Calculated properties

According to r2SCAN+D3(BJ), Al3B3N4As2 in P3m1 (at 1.5 GPa) has a unit-cell edge length a of 2.937 Å, a length of lattice vector c of 20.03 Å, a density ρ of 3.543 g cm⁻³, an average distance from each atom to its closest neighbor of 1.837 Å, a minimum distance from As to its nearest neighbors of 2.039 Å and a maximum first-shell bond length around arsenic of 2.504 Å.

According to GGA-PBE, GaB4As5 in R3m (remark: doubtful: it includes the strain energy of another functional's geometry) has an enthalpy of formation of 0.1 eV atom⁻¹.

At the revPBE level, Cd2Si2As3Cl3 in Cm shows a D(E) averaged from about 0.2 eV below to about 0.2 eV above EF of 0.145 states/eV per atom.

At the GFN1-xTB (tight binding) level, Pb4CdSeTe4 in R3m shows a G_VRH of 23.28 GPa, a Hill Young's modulus EH of 63.25 GPa, an elastic stiffness constant C11 of 104.6 GPa, an elastic stiffness constant C12 of 51.94 GPa, an elastic stiffness constant C13 of 65.44 GPa and an elastic stiffness constant C33 of 94.23 GPa.